r²SCAN+rVV10 gives HfCrN in P4/nmm (+1% uniaxial strain along [001]) an electronic density of states near the Fermi level (within about 0.2 eV) of 0.471 states/eV per atom, a strain energy Es of 1.164 meV per atom and a tension-positive uniaxial stress of 3.690 GPa.
rVV10 gives C₂H₄N₂S₂ in P2₁/c a ΔHf of -0.01 eV per atom.
r2SCAN predicts that AgCu₃Al₃ in R3m has an electronic density of states near the Fermi level (within about 0.2 eV) of 0.269 states/eV per atom.
HSE06 gives Ga₅P₂AsSb₂ in I4̄m2 (-2% equibiaxial strain in (001)) a computed E_gap of 1.08 eV.
PBEsol+DMFT gives 1T-Nb₂CS₂ a computed E_gap of 0.00 eV. In experiments on Nb2CS2 (MXene), the band gap is 0 eV (a metal, no gap).
HSE06 gives In₃P₂As in Immm a computed E_gap of 0.00 eV.
PET-OMat-S (machine-learned potential) gives AgCu2Al4 in Cmmm a lowest Γ-point phonon frequency excluding acoustic modes (imaginary reported as negative) of 64.84 cm-1.
PBEsol predicts that Sc₆PtSe₂ in P6̄2m (remark: without LO-TO splitting) has an ω_max(Γ) of 275 cm-1.
PBEsol gives Ni₄SnSb in P4mm an electronic density of states near the Fermi level (within about 0.2 eV) of 0.697 states/eV per atom, a Hill shear modulus of 53.01 GPa, an E_Hill of 142.7 GPa, an elastic stiffness c11 of 201.5 GPa, an elastic stiffness c12 of 120.5 GPa and an elastic stiffness c13 of 123.3 GPa.
r²SCAN+D3(BJ) gives C₁₀H₅ClSe₃ in P1̄ a mean atomic volume of 14.0 Å3/atom.
mBEEF predicts that pyrite-type SiN₂ has a me* of 0.63 m₀.
PBEsol gives Li₂AgAsI₆ in R3̄ a mean atomic volume of 30.4 Å3/atom.
MS1 gives Ti2V2Si2C in Cm (at 6 GPa) an electronic density of states near the Fermi level (within about 0.2 eV) of 0.589 states/eV per atom.
rVV10 gives PbH₃Br in Cmc2₁ a computed smallest direct gap of 2.641 eV.
r2SCAN predicts that Ca₂Au₂Cu₃ in C2/m (under uniaxial strain of -1.2% in the [001] direction) has an electronic density of states near the Fermi level (within about 0.2 eV) of 0.300 states/eV per atom, a strain energy Es of 0.659 meV per atom and a tension-positive uniaxial stress of -0.856 GPa.
PBEsol gives TiFePt₂ in I4/mmm a ΔHf of -0.71 eV per atom.
PBE+U predicts that CrMnO3 in Pna21 has a maximum atom-resolved spin moment of 4.040 Bohr magnetons.
BEEF-vdW predicts that Mn₃CoGa₄ in P4/mmm has a computed E_gap of 0.00 eV.
HSE06 predicts that In₂VF₆ in C2/m (magnetic moments reversed on every other (010) plane) has a total magnetic moment per atom of 0.00 μB/atom.
PET-MAD-S 1.6 (machine-learned potential) predicts that MgTaCu₄ in F4̄3m (+1.5% equibiaxial strain in (001)) has a mean atomic volume of 13.7 Å3/atom.
PBEsol predicts that B2 TiAu in Pm-3m (remark: doubtful) has a total magnetic moment per atom of 0.44 μB/atom.
MACE-MPA-0 (machine-learned potential) gives Ta₆WMo in Pmmm an energy per atom referenced to the I4/mmm atomic arrangement of -1.377 meV per atom.
r²SCAN+D3(BJ) gives TiTa₂VS₈ in P2/m a ⟨d⟩ from the Ti site to its 6 NNs of 2.429 Å.
MACE-MPA-0 (machine-learned potential) predicts that CaY₂GaO in P4/mmm (remark: without LO-TO splitting) has an ω_max(Γ) of 346 cm-1.